{"formula": "P substituting for Al at the coincidence interface of RuAl(110) with Si-terminated 3C-SiC(111)", "case": "one solute atom per 1.64 nm², matched at 13:20 surface cells, rotated by 16.1°, SiC strained by 0.8% and -1.3%", "xc": "PBEsol", "remark": "not checked against measurements; an idealized interface, with no sites tried inside the SiC", "segregation energy from a substitutional site in bulk RuAl (negative if bound) (most stable site) [eV]": -0.46}
{"formula": "amorphous-phase Al2O3", "case": "one Ne atom, at one cell's bottleneck, in a ring of 6 Al and 6 O atoms, centred 0.68 Å from the nearest atom of the undisturbed glass, closest contact Ne to O 2.17 Å", "xc": "rev-vdW-DF2 on r2SCAN+rVV10 geometries", "remark": "not checked against measurements; a learned potential made the glass; bonds of the glass change", "barrier to permeation (highest point of the easiest path through the glass, relative to the free gas) [eV]": 3.48, "barrier to diffusion (highest point of the easiest path through the glass, relative to the lowest site) [eV]": 3.15}